Computed values

LaYC (C2/m) by r²SCAN+rVV10 => energy of exfoliation 82.1 meV Å⁻², E_exfol/atom 325 meV per atom, single-layer electronic density of states at the Fermi energy 0.73 per eV per atom, monolayer WF 3.79 eV, single-layer total magnetization 0.12 μB per formula unit
Cs₂PuAs₂O₆ (C2/m) by r²SCAN+rVV10 => energy of exfoliation 9.2 meV Å⁻², E_exfol/atom 27 meV per atom, exfoliation energy relative to a lower-energy bulk stacking 11.3 meV Å⁻²
HfS2 (R-3m) by r²SCAN+rVV10 => energy of exfoliation 16.1 meV Å⁻², E_exfol/atom 61 meV per atom, exfoliation energy relative to a lower-energy bulk stacking 17.9 meV Å⁻²
BaSr3Pt2 (C2/m) by r²SCAN+rVV10 => energy of exfoliation 39.2 meV Å⁻², E_exfol/atom 221 meV per atom, single-layer electronic density of states at the Fermi energy 0.72 per eV per atom, monolayer WF 2.66 eV, single-layer total magnetization 0.62 μB per formula unit
CrOCl (Pmmn) by r²SCAN+U+rVV10 => energy of exfoliation 15.2 meV Å⁻², E_exfol/atom 31 meV per atom, ionisation energy of the monolayer 6.83 eV, monolayer electron affinity χ 4.85 eV
La3P2 (R-3m) by r²SCAN+rVV10 => energy of exfoliation 76.1 meV Å⁻², E_exfol/atom 236 meV per atom, single-layer electronic density of states at the Fermi energy 1.07 per eV per atom, monolayer WF 3.49 eV, overall nucleus-to-nucleus thickness of the 2D sheet 6.68 Å
TmTe₃ (Cmcm) by r²SCAN+rVV10 (remark: 4f levels left out) => energy of exfoliation 23.9 meV Å⁻², E_exfol/atom 55 meV per atom, single-layer electronic density of states at the Fermi energy 0.19 per eV per atom, monolayer WF 4.91 eV, overall nucleus-to-nucleus thickness of the 2D sheet 8.97 Å
NbS₂ (R3m), layer: kind 1 of 3 by r²SCAN+rVV10 => energy of exfoliation 23.9 meV Å⁻², E_exfol/atom 78 meV per atom, exfoliation energy relative to a lower-energy bulk stacking 24.6 meV Å⁻², ionisation energy of the monolayer 6.33 eV
CoFeBrCl₄ (C2/m) by r²SCAN+U+rVV10 => energy of exfoliation 9.3 meV Å⁻², E_exfol/atom 45 meV per atom, ionisation energy of the monolayer 7.26 eV, monolayer electron affinity χ 5.60 eV
Sc2Te3 (R-3m) by r²SCAN+rVV10 => energy of exfoliation 18.6 meV Å⁻², E_exfol/atom 55 meV per atom, ionisation energy of the monolayer 5.65 eV
Sb(SeO₃)₂ (R3) by r²SCAN+rVV10 => energy of exfoliation 17.8 meV Å⁻², E_exfol/atom 42 meV per atom, single-layer electronic density of states at the Fermi energy 0.23 per eV per atom, monolayer WF 4.14 eV, overall nucleus-to-nucleus thickness of the 2D sheet 4.05 Å
CdTeAt (C2/m) by r²SCAN+rVV10 => energy of exfoliation 18.2 meV Å⁻², E_exfol/atom 108 meV per atom, ionisation energy of the monolayer 5.29 eV
PdPtTe (C2/m) by r²SCAN+rVV10 => energy of exfoliation 24.5 meV Å⁻², E_exfol/atom 66 meV per atom, exfoliation energy relative to a lower-energy bulk stacking 31.5 meV Å⁻², single-layer electronic density of states at the Fermi energy 0.39 per eV per atom, monolayer WF 4.55 eV
Bi3Te4 (R-3m) by r²SCAN+rVV10 => energy of exfoliation 20.7 meV Å⁻², E_exfol/atom 54 meV per atom, single-layer electronic density of states at the Fermi energy 0.53 per eV per atom, monolayer WF 4.36 eV, overall nucleus-to-nucleus thickness of the 2D sheet 10.72 Å
PtP₂S₆ (R3) by r²SCAN+rVV10 => energy of exfoliation 17.1 meV Å⁻², E_exfol/atom 55 meV per atom, ionisation energy of the monolayer 6.43 eV
C14H14N2Na2O5 (Pc) by r²SCAN+rVV10 => energy of exfoliation 13.2 meV Å⁻², E_exfol/atom 8 meV per atom, work function difference ΔΦ between the two faces of the monolayer 0.56 eV, overall nucleus-to-nucleus thickness of the 2D sheet 14.59 Å, bulk layer spacing d 14.90 Å